DFT results

1. bare anatase TiO2(101), ordered monolayer of the thiol C6H6S (R-SH → RS* + H*, R = phenyl, H* on a surface anion), 5.17 molecules per nm², 2 per cell: rev-vdW-DF2 (remark: this kind of calculation missed its lab check; such changes were mostly too negative) Φ_coated − Φ_uncoated (step in E_vac at zero band bending) -1.01 eV
2. bare Cu(111), ordered monolayer of the phosphonic acid C8H19O3P (R-PO(OH)2 → RPO3* + H2, R = octyl), 5.21 molecules per nm², 2 per cell: optB88-vdW on rev-vdW-DF2 geometries (remark: this kind of calculation missed its lab check; such changes were mostly too negative; noisy by about 0.05 eV; includes a rearrangement of the surface) overlayer-induced change in work function ΔW -0.50 eV
3. bare α-Al2O3(0001), ordered monolayer of the carboxylic acid C12H24O3 (R-COOH → RCOO* + H*, R = 11-hydroxyundecyl, H* on a surface anion), 5.11 molecules per nm², 1 per cell: BEEF-vdW on rev-vdW-DF2 geometries (remark: this kind of calculation missed its lab check; such changes were mostly too negative) Φ_coated − Φ_uncoated (step in E_vac at zero band bending) -1.06 eV